Computed values

With HSE06 hybrid DFT, we obtain for ordered Sr2Au3Al0.5Ga0.5 (No. 42) an E_f of -0.65 eV/atom.
With PET-MAD-S 1.6 (machine-learned potential), we obtain for Cu5Sc (No. 216) an E_f of -0.18 eV/atom.
With HSE06 hybrid DFT, we obtain for NiAg2Sr2O2Se2 (No. 139) (remark: doubtful: it includes the strain energy of another functional's geometry) an E_f of -1.49 eV/atom.
Calculations on NbMoPt4 (Pmmm) with r2SCAN meta-GGA yield an E_f of -0.58 eV/atom.